{"compound": "H interstitial near the interface of SiO2 on both c-plane faces of 4H-SiC (model no. 3)", "system": "1.4 Å into the amorphous SiO2 from interface 1, the Si face, (0001), of 4H-SiC against SiO2, bonded to 1 C at charge +1, bonded to 1 C at charge -1, Fermi level at the VBM of 4H-SiC, against H2 molecules", "method": "r2SCAN", "remark": "one site in one model; not checked against measurements", "ΔHf (q = -1) [eV]": 2.03}
{"compound": "SiHOC(CH3)(CHC(CH3)(O))* on Rh(100)", "method": "rev-vdW-DF2", "remark": "this method missed its lab check; some starts fell apart, so it may be short-lived", "E_form using CH4, H2O, SiH4 and H2 gases as references [eV]": 1.53}